Relaxed structures from a DFT study of the gas-phase ligand exchange Ta((CH3)3CN)(N(CH3)2)3 + AlH(CH3)2 → TaH((CH3)3CN)(N(CH3)2)2 + Al(N(CH3)2)(CH3)2

They can include metastable forms and fragments. Learned potentials proposed many of the starting structures.

The products' complex (1 Al, 12 C, 34 H, 4 N and 1 Ta atoms, singlet), relaxed in ωB97X-D3(BJ):
52
pbc="F F F"
Ta 0.921 -0.207 -0.264
C -0.327 2.905 1.966
H -0.339 3.626 2.8
H -1.339 2.483 1.862
H -0.079 3.447 1.04
C 0.698 1.79 2.224
C 2.1 2.395 2.395
H 2.386 2.961 1.495
H 2.84 1.595 2.546
H 2.132 3.077 3.26
C 0.314 1.006 3.488
H 1.028 0.185 3.655
H -0.693 0.575 3.384
H 0.318 1.662 4.373
N 0.721 0.893 1.095
C 2.653 2.008 -1.686
H 2.244 2.64 -0.887
H 2.418 2.481 -2.659
H 3.755 1.985 -1.584
N 2.088 0.679 -1.6
C 2.577 -0.221 -2.631
H 3.675 -0.336 -2.581
H 2.308 0.123 -3.647
H 2.151 -1.234 -2.501
C -0.189 -2.398 1.676
H 0.847 -2.615 1.986
H -0.815 -3.283 1.896
H -0.557 -1.555 2.273
N -0.242 -2.064 0.247
C 0.221 -3.215 -0.537
H 0.236 -2.981 -1.613
H -0.447 -4.085 -0.407
H 1.243 -3.504 -0.237
C -1.506 1.343 -1.38
H -2.46 1.417 -1.934
H -1.682 1.639 -0.34
H -0.794 2.059 -1.828
N -0.976 -0.026 -1.434
C -0.816 -0.422 -2.838
H -0.37 -1.424 -2.92
H -0.165 0.289 -3.375
H -1.791 -0.459 -3.355
Al -1.931 -1.341 -0.365
C -2.92 -2.615 -1.496
H -3.792 -2.129 -1.97
H -2.329 -3.074 -2.307
H -3.323 -3.444 -0.887
C -2.896 -0.456 1.099
H -3.761 0.118 0.722
H -2.263 0.246 1.667
H -3.297 -1.189 1.82
H 2.227 -1.348 0.292

The reactants' complex (1 Al, 12 C, 34 H, 4 N and 1 Ta atoms, singlet), relaxed in ωB97X-D3(BJ):
52
pbc="F F F"
Ta 0.272 -0.28 0.735
C -2.268 1.557 -1.199
H -2.286 1.72 -0.111
H -2.761 2.414 -1.685
H -2.848 0.648 -1.421
C -0.823 1.394 -1.69
C -0.004 2.645 -1.349
H 1.043 2.51 -1.662
H -0.021 2.83 -0.266
H -0.408 3.534 -1.86
C -0.818 1.184 -3.211
H -1.401 0.29 -3.485
H -1.265 2.048 -3.729
H 0.21 1.055 -3.582
N -0.233 0.219 -1.033
C 3.259 -0.402 0.038
H 2.827 -0.231 -0.955
H 3.784 -1.375 0.017
H 4.01 0.387 0.233
N 2.221 -0.39 1.054
C 2.743 -0.612 2.391
H 3.242 -1.595 2.473
H 3.481 0.166 2.664
H 1.936 -0.577 3.139
C -0.917 -1.665 3.132
H -1.892 -1.461 3.615
H -0.179 -0.984 3.582
H -0.628 -2.703 3.384
N -0.997 -1.467 1.696
C -2.026 -2.289 1.082
H -1.826 -3.365 1.245
H -2.067 -2.117 0
H -3.02 -2.06 1.508
C 0.947 2.334 2.226
H 0.632 3.337 1.881
H 1.104 2.399 3.321
H 1.909 2.1 1.75
N -0.047 1.324 1.901
C -1.331 1.646 2.503
H -1.719 2.613 2.13
H -1.245 1.729 3.604
H -2.074 0.87 2.273
Al 0.126 -1.422 -1.913
C 1.667 -1.421 -3.152
H 1.316 -1.501 -4.196
H 2.339 -2.28 -2.979
H 2.288 -0.511 -3.094
C -1.469 -2.408 -2.546
H -2.425 -1.963 -2.22
H -1.489 -2.432 -3.65
H -1.474 -3.46 -2.209
H 0.606 -1.981 -0.38

An intermediate (1 Al, 12 C, 34 H, 4 N and 1 Ta atoms, singlet), relaxed in ωB97X-D3(BJ):
52
pbc="F F F"
Ta -0.432 -0.012 0.356
C -2.293 1.77 -2.701
H -2.509 2.526 -1.93
H -2.468 2.218 -3.693
H -2.999 0.936 -2.566
C -0.843 1.278 -2.564
C 0.121 2.456 -2.78
H 1.163 2.14 -2.623
H -0.1 3.273 -2.076
H 0.03 2.855 -3.803
C -0.559 0.186 -3.609
H -1.21 -0.687 -3.441
H -0.736 0.559 -4.631
H 0.488 -0.149 -3.543
N -0.668 0.733 -1.241
C 1.291 -2.131 -0.845
H 0.554 -2.779 -0.347
H 2.225 -2.708 -0.957
H 0.908 -1.877 -1.848
N 1.515 -0.914 -0.047
C 2.49 -0.036 -0.699
H 3.488 -0.51 -0.735
H 2.174 0.199 -1.729
H 2.58 0.907 -0.142
C -2.466 -1.846 1.735
H -3.479 -1.479 1.987
H -1.797 -1.605 2.57
H -2.52 -2.949 1.657
N -1.994 -1.257 0.489
C -2.91 -1.57 -0.597
H -3.005 -2.666 -0.727
H -2.55 -1.141 -1.539
H -3.924 -1.173 -0.397
C -0.55 1.459 3.026
H 0.327 1.86 3.569
H -1.438 2.037 3.344
H -0.689 0.418 3.343
N -0.359 1.555 1.585
C -0.235 2.946 1.178
H 0.633 3.422 1.672
H -1.135 3.528 1.457
H -0.098 3.015 0.093
Al 1.836 -1.31 1.832
C 2.862 0.154 2.648
H 2.481 1.149 2.36
H 3.93 0.115 2.369
H 2.822 0.101 3.75
C 2.37 -3.18 2.12
H 3.341 -3.403 1.643
H 2.496 -3.388 3.197
H 1.641 -3.912 1.734
H 0.201 -1.11 2.096
